Calculated properties

Calculations on O on P's site in zinc-blende InP (space group F-43m) (charge +1, Td symmetry) with HSE06 at r²SCAN's lattice yield an average O–In bond length (4 bonds of the defect O, 64-site supercell, single k-point) of 2.372 angstrom.